Y3Pt3Sn (space group Cmcm) was studied in PBEsol, where its atomic volume equals 22 A^3/atom.
Within HISS, ordered Hf0.5Ti1.5CN (space group R-3m) is found to have a density of states within about 0.2 eV of the Fermi energy of 0.237 states/eV per atom.
Within PBEsol, Bi4Sb3Se (space group Pm) is found to have an avg. NN distance at the Sb site (6 neighbors) of 3.136 Å.
C12H8AuN5O3 (space group C2) (+1.5% biaxial (001) strain at constant perpendicular cell length) was studied in r2SCAN+D4+SOC (remark: doubtful), where its mh* (harmonic average over directions) equals 2.324 m₀.
Within N12, Fe7Pd (space group I4/mmm) (in the unit cell of Fe7Ni) is found to have a net magnetic moment μ of 2.1 μB/atom.
Within MS0, Pb3Si13 (space group R3m) (ε_[0001] = +1.5%, uniaxial) is found to have a density of states within about 0.4 eV of the Fermi energy of 0.121 states/eV per atom.
silver tantalate (space group C2/m) (at 6 GPa) was studied in SCAN (remark: doubtful), where its mh* (harmonic average over directions) equals 1.635 m₀.
Within PBEsol, Cs2Te3 (space group Cmc2_1) (ε_[100] = +1%, uniaxial) is found to have an effective mass of electrons of 0.53 m₀.
Within r2SCAN+D3(BJ), AsS2 (space group C2) is found to have an enthalpy of formation of -0.2 eV/atom.
Sb2Se2Te (space group R-3m) (under uniaxial strain of +2% in the [11-20] direction, other dimensions fixed) was studied in LDA, where its strain energy equals 2.943 meV/atom and its uniaxial stress σ (positive in tension) equals 1.772 GPa.
ordered PbS0.75Te0.25 (space group C2/m) was studied in PBEsol, where its theoretical energy gap equals 0.3 eV.
Within PET-OMAD-S (machine-learned potential), Sn2Zn2SeTe3 (space group R-3m) is found to have a lowest optical-branch frequency at the BZ center (negative for an imaginary mode) of -49.80 cm^-1.
Within HSE06, ordered Zr0.75Ti0.25Se2 (space group Cmmm) (ε_[010] = +3%, uniaxial) is found to have a theoretical energy gap of 0.5 eV.
Li2RhGa (space group F-43m) (+2.4% (001) biaxial strain) was studied in LDA, where its density of states within about 0.2 eV of the Fermi energy equals 0.323 states/eV per atom, its mean magnitude of the group velocity on the Fermi surface equals 7.707 10⁵ m/s and its mean in-plane normal stress in the tension-positive convention equals 2.622 GPa.
ordered Cd0.5Zn0.5BeS2 (space group P3m1) was studied in PBEsol, where its enthalpy of formation equals -0.8 eV/atom.
Within PBEsol, U3O8 (space group P-31m) is found to have a maximum site-projected spin moment of 0.762 Bohr magnetons.
In the lab, CaCuO2 (P4/mmm) at ambient pressure shows a band gap of 1.5 eV. CaCuO2 (space group P2_1/m) (at 2 GPa) was studied in HSEsol, where its theoretical energy gap equals 0.0 eV.
Within r2SCAN, GaAl6NAs6 (space group Cm) (ε_[100] = +1.2%, uniaxial) is found to have a mh* (harmonic average over directions) of 0.364 m₀, a strain energy of 0.792 meV/atom and a uniaxial stress σ (positive in tension) of 1.047 GPa.
Within r2SCAN+rVV10, MgZn2Cl6 (space group C2/m) is found to have an enthalpy of formation of -1.7 eV/atom.
BeMg3S2Se2 (space group R3m) (-2.25% biaxial strain in the (10-10) plane) was studied in PBEsol, where its theoretical minimum direct energy gap equals 2.375 eV.
HfNb3Si2Ge2 (space group Pm) was studied in LAK (remark: doubtful: it includes the strain energy of another functional's geometry), where its enthalpy of formation equals -0.5 eV/atom.
PtLi5 (space group C2/m) was studied in PBEsol, where its theoretical energy gap equals 0.0 eV.
Within PBEsol, MoFeIrGe (space group F-43m) (remark: not the ground state; without LO-TO splitting) is found to have a top zone-centre optical mode of 218 cm^-1.
Within PBEsol+D3(BJ), Au2ZnSiS3Se (space group Cm) is found to have an effective mass of electrons of 0.39 m₀.